Calculated properties

TaTiN2 [P-6]; MACE-MPA-0 (machine-learned potential); Hill shear modulus 109.8 GPa; VRH Young's modulus 290.5 GPa; elastic stiffness c11 416.7 GPa; elastic stiffness c12 225.1 GPa; elastic stiffness c13 164.0 GPa; elastic stiffness c33 521.5 GPa
orthorhombic SrSbBr [Fdd2, no. 43]; PET-MAD-S 1.6 (machine-learned potential); Hill shear modulus 7.67 GPa; VRH Young's modulus 21.10 GPa